ionizing electron–AsH$_{2}$(SH) collision producing AsH$_{2}$ + SH⁺ + 2e in the gas phase / CCSD(T)//ωB97X-D3(BJ) (remark: not checked against measurements) / thermochemical threshold E$_{th}$(0 K) 12.85 eV
the gas-phase dissociative electron attachment e⁻ + BeBr2 → BeBr⁻ + Br / PBE0-D3(BJ)//ωB97X-D3(BJ) (remark: not checked against measurements) / thermochemical threshold E$_{th}$(0 K) 3.58 eV
the gas-phase dissociative electron attachment e⁻ + GeCl4(NMe3) → GeCl4⁻ + NMe3 / r²SCAN-D4//ωB97X-D3(BJ) (remark: not checked against measurements) / thermochemical threshold E$_{th}$(0 K) -1.83 eV
e + LuOCl → Cl + LuO+ + 2e (dissociative ionization, gas phase) / r²SCAN-D4//ωB97X-D3(BJ) (remark: not checked against measurements) / thermochemical threshold E$_{th}$(0 K) 11.36 eV
gas-phase dissociative ionization e⁻ + HfEtCl → HfCl + C2H5⁺ + 2 e⁻ / PBE0-D3(BJ)//ωB97X-D3(BJ) (remark: not checked against measurements; the spin-orbit correction may lower a closed shell slightly too much) / thermochemical threshold E$_{th}$(0 K) 11.02 eV
dissociative electron attachment to gas-phase GeH yielding H⁻ and Ge / B2GP-PLYP-D3(BJ)//ωB97X-D3(BJ) (remark: not checked against measurements; an atom's spin-orbit lowering may be too small) / thermochemical threshold E$_{th}$(0 K) 2.23 eV
gas-phase dissociative ionization e⁻ + BMe2(iPr) → BMe2⁺ + iPr + 2 e⁻ / CCSD(T)//ωB97X-D3(BJ) (remark: not checked against measurements) / thermochemical threshold E$_{th}$(0 K) 10.18 eV
electron-induced dipolar dissociation (DD) of an isolated In(OH) molecule into In⁺ and [OH]⁻ / B2GP-PLYP-D3(BJ)//ωB97X-D3(BJ) (remark: not checked against measurements) / thermochemical threshold E$_{th}$(0 K) 8.03 eV
gas-phase dissociative ionization e⁻ + SiH2(SMe2) → SiH2⁺ + Me2S + 2 e⁻ / ωB97M-V//ωB97X-D3(BJ) (remark: not checked against measurements) / thermochemical threshold E$_{th}$(0 K) 10.13 eV
gas-phase dissociative ionization e⁻ + MoCl4(OtBu) → MoCl3(OtBu) + Cl⁺ + 2 e⁻ / PBE0-D3(BJ)//ωB97X-D3(BJ) (remark: not checked against measurements) / thermochemical threshold E$_{th}$(0 K) 15.39 eV
reaction MnO$_{3}$(g) + e⁻ → MnO$_{2}$(g) + O⁻(g) / B2GP-PLYP-D3(BJ)//ωB97X-D3(BJ) (remark: not checked against measurements; the double hybrid and the other functionals disagree; spin-contaminated) / thermochemical threshold E$_{th}$(0 K) 5.01 eV
the gas-phase dissociative ionization e⁻ + Co(MeCp)H → CoH⁺ + MeCp + 2 e⁻ / ωB97M-V//ωB97X-D3(BJ) (remark: not checked against measurements) / thermochemical threshold E$_{th}$(0 K) 11.18 eV